Calculated properties

Task: estimate the HSE06 result for SrLa2Nb2O9 (I4/mmm).
Answer: V/N 13.9 Å³ per atom

Task: estimate the PBEsol result for NbRuCo (P63/mmc).
Answer: bulk modulus K 270 GPa